orthorhombic Zr₄BN [Imma, no. 74]; PBEsol; energy of formation -0.9 eV per atom